Calculated properties

compound	symmetry	experimental value	method	result
Y4CoGa3W4O24	P1, triclinic	-	r2SCAN+rVV10	ρ_calc 7.18 g/cm^3; energy relative to competing phases -4 meV per atom; cohesion energy 6.47 eV atom⁻¹
CuB6TeSe	Aea2, orthorhombic	-	r2SCAN meta-GGA	ρ_calc 4.46 g/cm^3; cohesion energy 5.25 eV atom⁻¹
Mo2B	Fddd, orthorhombic	Mo2B (tetragonal, I4/mcm): density = 9.31 g/cm³ (theoretical density)	r2SCAN meta-GGA	ρ_calc 9.24 g/cm^3; energy relative to competing phases 34 meV per atom; cohesion energy 6.13 eV atom⁻¹; N(EF) 0.60 per eV per atom
SbSiSe3	R-3, rhombohedral	-	r2SCAN+rVV10	ρ_calc 4.86 g/cm^3; energy relative to competing phases 24 meV per atom; cohesion energy 3.52 eV atom⁻¹
Hf8Tl3PbC4	R-3m, rhombohedral	-	r2SCAN meta-GGA	ρ_calc 13.39 g/cm^3; energy relative to competing phases 36 meV per atom; cohesion energy 6.35 eV atom⁻¹; N(EF) 0.23 per eV per atom
Na2SrN6	Immm, orthorhombic	-	r2SCAN meta-GGA	ρ_calc 2.82 g/cm^3; energy relative to competing phases 70 meV per atom; cohesion energy 3.87 eV atom⁻¹; N(EF) 0.38 per eV per atom
Cs2Zn3Te4	Ibam, orthorhombic	-	r2SCAN meta-GGA	ρ_calc 5.10 g/cm^3; energy relative to competing phases -14 meV per atom; cohesion energy 2.52 eV atom⁻¹
Ba6IrAu	R3, rhombohedral	-	r2SCAN meta-GGA	ρ_calc 4.75 g/cm^3; energy relative to competing phases -18 meV per atom; cohesion energy 3.21 eV atom⁻¹; N(EF) 0.45 per eV per atom
YSiHBrF3	Cmcm, orthorhombic	-	r2SCAN meta-GGA	ρ_calc 2.92 g/cm^3; energy relative to competing phases 77 meV per atom; cohesion energy 4.81 eV atom⁻¹
Ti2BeB3	P6/mmm	-	r2SCAN meta-GGA	ρ_calc 4.18 g/cm^3; energy relative to competing phases 41 meV per atom; cohesion energy 6.13 eV atom⁻¹; N(EF) 0.23 per eV per atom
BeMn(BO3)2	R-3, rhombohedral	-	r2SCAN+U	ρ_calc 3.94 g/cm^3; energy relative to competing phases 182 meV per atom
Ge4Si5O18	C2/c	-	r2SCAN meta-GGA	ρ_calc 3.41 g/cm^3; energy relative to competing phases 33 meV per atom; cohesion energy 5.79 eV atom⁻¹
ordered Mg0.2Hg0.8S	I-4m2, tetragonal	-	r2SCAN+rVV10	ρ_calc 6.57 g/cm^3; energy relative to competing phases 50 meV per atom; cohesion energy 2.50 eV atom⁻¹
MgTa2O6	P42/mnm	-	r2SCAN meta-GGA	ρ_calc 7.81 g/cm^3; energy relative to competing phases 6 meV per atom; cohesion energy 6.99 eV atom⁻¹
CaMg5Ta2O2N6	Pc, monoclinic	-	GGA-PBEsol	ρ_calc 6.30 g/cm^3; energy relative to competing phases 112 meV per atom
InO(NO3)	I-4, tetragonal	-	r2SCAN+rVV10	ρ_calc 4.16 g/cm^3; energy relative to competing phases 47 meV per atom; cohesion energy 4.04 eV atom⁻¹
BiNiO3	P-1	-	r2SCAN+U	ρ_calc 8.87 g/cm^3; energy relative to competing phases 26 meV per atom
PtSnSe	Pca21, orthorhombic	-	r2SCAN+rVV10	ρ_calc 10.48 g/cm^3; energy relative to competing phases -110 meV per atom; cohesion energy 4.75 eV atom⁻¹
Ti3W4C7	R-3m, rhombohedral	-	r2SCAN meta-GGA	ρ_calc 11.22 g/cm^3; energy relative to competing phases -4 meV per atom; cohesion energy 7.64 eV atom⁻¹; N(EF) 0.09 per eV per atom
NbO2	P21/c, monoclinic	NbO2 (I41/a): density = 5.9 g/cm³ (X-ray)	optB86b-vdW	ρ_calc 5.85 g/cm^3; energy relative to competing phases 17 meV per atom; N(EF) 0.39 per eV per atom
NiO2	Pnma, orthorhombic	-	r2SCAN+U	ρ_calc 5.58 g/cm^3; energy relative to competing phases 188 meV per atom
tetragonal TlF	P4/nmm, tetragonal	TlF (Pbcm): density = 8.36 g/cm³ (293 K)	rev-vdW-DF2	ρ_calc 8.00 g/cm^3; energy relative to competing phases 12 meV per atom
magnesite (MgCO3)	-	density = 3.05 g/cm³ (magnesite, approximate specific gravity of mineral), cohesive energy = 2707.7 kJ/mol (298 K)	r2SCAN+rVV10	ρ_calc 3.05 g/cm^3; energy relative to competing phases -178 meV per atom; cohesion energy 5.87 eV atom⁻¹
GaO	Pnnm, orthorhombic	-	r2SCAN meta-GGA	ρ_calc 4.80 g/cm^3; energy relative to competing phases 36 meV per atom